* Na2MgI4 (I4/mmm): PET-MAD-S 1.6 (machine-learned potential) formation energy per atom -1.4 eV atom⁻¹
* Ba3Mg3Sb2AsH3 (R3): MACE-MPA-0 (machine-learned potential) formation energy per atom -0.8 eV atom⁻¹
* ordered Bi2S0.5Se0.5Te2 (Pm): rVV10 formation energy per atom -0.3 eV atom⁻¹
* Ti2VMoN4 (P-6m2): optB88-vdW (remark: doubtful: it includes the strain energy of another functional's geometry) formation energy per atom -1.3 eV atom⁻¹
* GaBN2 (Cm): PET-OMAD-S (machine-learned potential) formation energy per atom -0.6 eV atom⁻¹
* Mg4NbPN6 (Cm): RPA@r²SCAN formation energy per atom -1.0 eV atom⁻¹
* CaTaO3 (P4/mbm): r²SCAN+D3(BJ)-ATM formation energy per atom -3.1 eV atom⁻¹
* HfTaNb2C4 (Cmmm): PBEsol formation energy per atom -0.8 eV atom⁻¹
* Rh3NiGa2 (Cmmm): r2SCAN formation energy per atom -0.5 eV atom⁻¹
* NbMo2C2 (R-3m): HSE06 formation energy per atom -0.3 eV atom⁻¹
* stannite Cu2HgSnS4: r2SCAN formation energy per atom -0.4 eV atom⁻¹
* KNaCd2BiAs (Imm2): PBEsol formation energy per atom -0.3 eV atom⁻¹
* BeCdSe2 (Pmn21): BLYP formation energy per atom -0.7 eV atom⁻¹
* CuAgCd2Ga2Se6 (P1): r2SCAN formation energy per atom -0.6 eV atom⁻¹
* ordered Ge0.2Si0.8C (I-4m2): mBEEF formation energy per atom -0.2 eV atom⁻¹
* Sc2AlN3 (P21/m): r2SCAN formation energy per atom -1.9 eV atom⁻¹
* WCuAl (P3112): PBEsol formation energy per atom 0.2 eV atom⁻¹
* RhPdZnAl (P4mm): PET-MAD-S 1.6 (machine-learned potential) formation energy per atom -0.8 eV atom⁻¹
* Li2Ni3Si (R-3m): HSE06 formation energy per atom -0.3 eV atom⁻¹
* Cu2In4SbPSe4 (C222): rev-vdW-DF2 formation energy per atom -0.3 eV atom⁻¹
* KAcPb2Se4 (I4/mmm): optB86b-vdW formation energy per atom -1.2 eV atom⁻¹
* MoAg2 (R-3m): HSE06 formation energy per atom 0.5 eV atom⁻¹
* Sc4CuRu3 (Im-3m): PBEsol formation energy per atom -0.5 eV atom⁻¹
* CrFeCoSi (F-43m): LDA formation energy per atom -0.4 eV atom⁻¹
* ordered Mg0.25Cd0.25Hg0.5Te (Pm): PBEsol+D3(BJ) formation energy per atom -0.2 eV atom⁻¹
* PtNiGe2 (Pmc21): PET-OMat-S (machine-learned potential) formation energy per atom -0.4 eV atom⁻¹
* BaSiF6 (Fm-3m): r2SCAN formation energy per atom -3.7 eV atom⁻¹ [measured: BaSiF6 (R-3m): formation enthalpy = -2894 kJ/mol (298 K)]
* PdIrGe (P63mc): HSE06 formation energy per atom -0.4 eV atom⁻¹
* A15 Cr3Ir: HSE06 formation energy per atom 0.8 eV atom⁻¹
* Ca3AuSn2 (P4/mmm): HSE06 formation energy per atom -0.7 eV atom⁻¹
* AlNbO4 (F-43m): LDA formation energy per atom -2.9 eV atom⁻¹
* TaRuCo (P63/mmc): PET-OMat-S (machine-learned potential) formation energy per atom -0.3 eV atom⁻¹